Simulation summary

monoclinic Bi₂MnO₆Ti [Pm, No. 6] by r²SCAN+U → mean atomic volume 14.5 Å³ per atom
tetragonal AuBa₂In₃Pd₄ [P4̄m2, No. 115] by r2SCAN → mean atomic volume 24.3 Å³ per atom